diffusion of germanium atoms along the Σ9 coincidence-site-lattice symmetric tilt boundary (221)[1-10] in fcc aluminum was studied in RPBE (remark: the same calculation in r2SCAN missed its lab check), where its migration barrier of the pair of substitutional Ge and a vacancy on Al sites (along [1-10]) equals 0.23 eV, its migration barrier of the pair of substitutional Ge and a vacancy on Al sites (along [11-4]) equals 0.37 eV, its migration barrier of the Ge interstitial or interstitialcy (along [1-10]) equals 0.28 eV and its migration barrier of the Ge interstitial or interstitialcy (along [11-4]) equals 0.53 eV.